Calculated properties

monoclinic cobalt nickel silicide CoNiSi2 [P2_1, #4], (10-2)-oriented surface, no spin / GGA-PBEsol / E_vac − EF: 4.87 eV